Simulation summary

crystal; symmetry; system; functional; remark; result
COTe; R3m; -1% uniaxial strain parallel to [112̄0]; optB88-vdW; "doubtful: the differences between the cells may be largely numerical noise or rounding; without LO-TO splitting"; ω_max(Γ) 1862 cm⁻¹
Sr3NbFe2Se9; P-3m1; -; PBEsol; -; net spin moment 0.43 Bohr magnetons per atom
Cr₆Al₂GaB₆; C2/m; (100) in-plane biaxial strain of +3%; r2SCAN; -; "d_max from Al to its first coordination shell 2.323 Å; strain component in the direction normal to (100) -1.208 %"
PbH3Br; Cmc21; -; HSE06+D3; -; d_max from Br to its first coordination shell 3.005 Å
Rb2SnSeTe; P21/m; -; r2SCAN; -; "refractive index at 589 nm 2.303; k at 589 nm 1.261; refractive index at 193 nm 1.284; k at 193 nm 1.223"
Rb₂CuNiF₆; Fm3̄m; -; r2SCAN; -; ΔHf -2.44 eV atom⁻¹
Mn₂Ni₃Ge; P6₃/mmc; -; r2SCAN; -; net spin moment 1.48 Bohr magnetons per atom
Hg₂SSe; Pmmn; -; r2SCAN; -; average volume per atom 22.5 Å3/atom